Computed values

Formula; Symmetry; Theory; Result; expt.
chromium (Cr); Im-3m, no. 229; DFT-r2SCAN; speed of sound for longitudinal waves 6.36 km s⁻¹; longitudinal speed of sound 6.65 km/s (isotropic)
zincblende cadmium sulfide; -; DFT-PBEsol; "speed of sound for longitudinal waves 4.18 km s⁻¹; transverse sound speed cT 1.91 km s⁻¹; Debye temp. 217 K"; "CdS (P63mc): transverse speed of sound 1.76 km/s; CdS (wurtzite, P63mc): longitudinal speed of sound 4.24 km/s, Debye temperature 219 K (0 K)"
chromium tetraphosphide (CrP4); C2/c, no. 15; DFT-r2SCAN; "speed of sound for longitudinal waves 7.30 km s⁻¹; transverse sound speed cT 4.56 km s⁻¹; Debye temp. 574 K"; -
kagome Sn2Fe3; R-3m, no. 166; DFT (LDA); "speed of sound for longitudinal waves 4.76 km s⁻¹; transverse sound speed cT 2.68 km s⁻¹; Debye temp. 361 K"; -